Q: What does r²SCAN with HSE06 band edges give for a Fe_Mg center in Mg5Se4S (No. 71) (4i site at (0, 0, 0.2))?
A: The no. of unpaired electrons for defect charge +1 is 5, the no. of unpaired electrons for defect charge 0 is 4 and the no. of unpaired electrons for defect charge -1 is 3.

Task: estimate the r²SCAN with HSE06 band edges result for a Zr_Y center in orthorhombic yttrium tungstate.
Answer: no. of unpaired electrons for defect charge +1 0.00, no. of unpaired electrons for defect charge 0 1 and no. of unpaired electrons for defect charge -1 2